{"compound": "C₂₀H₁₀N₂", "space_group": "P1̄", "system": "under 4.5 GPa pressure", "method": "rVV10", "remark": "doubtful: the cell isn't fully relaxed; without LO-TO splitting", "highest-frequency Γ mode without LO–TO splitting [cm⁻¹]": 3192}
{"compound": "Ni₄Pt₃Co₂Mn₃", "space_group": "P2/m", "method": "PET-OMat-S (machine-learned potential)", "Hill shear modulus [GPa]": 83.45, "E_Hill [GPa]": 218.1, "Poisson's ratio (Hill)": 0.307, "longitudinal wave speed cL in a polycrystal [km/s]": 5.001, "shear sound speed (polycrystalline) [km/s]": 2.640, "Debye temperature from elastic wave velocities [K]": 376.2}
{"compound": "C₁₄H₁₈Ag₂Cl₄P₂", "space_group": "C2/m", "method": "rVV10", "computed band gap Eg [eV]": 0.00}
{"compound": "Zn₅RuSc", "space_group": "P4/mmm", "system": "+2.4% biaxial strain in (001), no Poisson relaxation", "method": "DFT (r2SCAN)", "DOS within ~0.2 eV of EF [states/eV per atom]": 0.580, "E_strained − E_unstrained [meV per atom]": 10.90, "direction-averaged in-plane stress σip (positive for tension) [GPa]": 4.120}
{"compound": "SnSTe", "space_group": "P6̄m2", "method": "PET-OMat-S (machine-learned potential)", "remark": "doubtful: it includes the strain energy of another functional's geometry", "E_f [eV per atom]": 0.02}
{"compound": "V6InSn", "space_group": "Pm-3", "method": "SevenNet-l3i5 (machine-learned potential)", "compression modulus [GPa]": 156}
{"compound": "Co₂SrSiGe", "space_group": "I4mm", "method": "TM", "E_f [eV per atom]": -0.49}
{"compound": "PbMn2F6", "space_group": "P-31m", "system": "spins alternating (0001) planes", "method": "optB88-vdW+U+SOC", "maximum spin magnetic moment on a single atom [Bohr magnetons]": 4.702, "largest orbital moment magnitude on any atom [Bohr magnetons]": 0.002}
{"compound": "RhNiCs₂S₄", "space_group": "P2/c", "system": "ε_[010] = -1%, uniaxial", "method": "DFT (PBEsol)", "atomic volume [A^3/atom]": 21.1}
{"compound": "Au₂Pd", "space_group": "Cmmm", "method": "DFT (PBEsol)", "DOS within ~0.4 eV of EF [states/eV per atom]": 0.476, "ΔE vs. I4/mmm order [meV per atom]": -10.87}
{"compound": "V₅TiC₄", "space_group": "P4/m", "method": "hybrid DFT (HSE06)", "computed band gap Eg [eV]": 0.00}
{"compound": "AlB₂As₃", "space_group": "P6₃mc", "method": "DFT (r2SCAN)", "onset energy of strong light absorption (abs. coeff. 10/μm) [eV]": 2.903, "reflectance at 589 nm [%]": 30.93, "n at 589 nm": 3.504, "589 nm extinction coefficient": 0.079, "n at 193 nm": 1.875, "193 nm extinction coefficient": 3.156}
{"compound": "BiYLa₂Te₂", "space_group": "Imm2", "method": "DFT (r2SCAN)", "DOS within ~0.2 eV of EF [states/eV per atom]": 0.543}
{"compound": "dicobalt silicide", "space_group": "Fm3̄m", "method": "DFT (r2SCAN)", "compression modulus [GPa]": 180}
{"compound": "BaBiF6", "space_group": "R-3m", "system": "at 8 GPa", "method": "OFR2", "atomic volume [A^3/atom]": 14.3}
{"compound": "BaAgTeF", "space_group": "P4/nmm", "method": "DFT (PBEsol)", "compression modulus [GPa]": 49}